r²SCAN gives intermetallic YV2Co2 (#139) a ΔHf of -0.05 eV/atom.

r²SCAN+rVV10 gives C16H14Cl2N2O2 (#2) a bulk modulus divided by modulus of rigidity of 2.38, a speed of longitudinal sound waves of 3.75 km s⁻¹, a transverse speed of sound of 1.94 km s⁻¹, an average sound velocity of 2.18 km s⁻¹, a Debye temperature θD of 305 K and a minimum lattice thermal conductivity κ_min of 0.94 W/mK.

r²SCAN+rVV10 gives C2H4N4O3S (P21/c) an energy spacing of the two uppermost valence bands of 0.05 eV.

r²SCAN gives Ba3GaN3 (barium gallium nitride) (#176) a r²SCAN bandgap excluding SOC of 0.63 eV.

r²SCAN+rVV10 shifted to the HSE06 gap gives C17H15BrOS (#4) a RI (long-wavelength limit) of 1.90, an electronic dielectric constant of 3.62, an index of refraction n for 589 nm light of 2.01, an optical birefringence (λ → ∞) of 0.526, a birefringence Δn at 589 nm of 0.698 and an Abbe number Vd of 9.2.

r²SCAN+rVV10 gives C16H13BN2 (#4) a n(N 2p) per atom summed over filled states of 3.9 and a nitrogen 2p band centre (filled states only, valence band top at zero) of -6.62 eV.

r²SCAN predicts that intermetallic LaHf2Ni9 (#166) has a modulus of the hafnium nuclear quadrupole coupling e²Qq/h of 620 MHz and a highest Hf NQR frequency of 133 MHz.

r²SCAN predicts that MgIrBi (F-43m) has a first-neighbor distance r(Ir–Bi) of 2.77 Å and a first-neighbor distance r(Mg–Ir) of 2.77 Å.